Calculated properties

Q: What does r2SCAN+rVV10 give for HfCp(NMe2)3 adsorbed on Si0.5Ge0.5(100)-(2×1), with one Cl on each dimer atom (coverage 0.82 per nm², intact) (remark: the gap nearly closes, so it's sensitive to the cell and method; one random arrangement of the alloy)?
A: The total Bader charge summed over the adsorbate atoms, net of nuclear charge is 0.08 e and the vacuum level shift ΔE_vac due to adsorption is -0.31 eV.

Task: estimate the r²SCAN result for model 2 of the a-SiO2/a-InGaZnO4 interface with a nearby oxygen vacancy (5.4 Å into the amorphous SiO2 from interface 1, total charge 0, reaction: Si-Si + a free H atom → Si• + H-Si, or a bridge of H) (remark: one path at one site in one model; the start was held apart, and is no minimum; not checked against measurements).
Answer: energy of the final state relative to the initial state -1.10 eV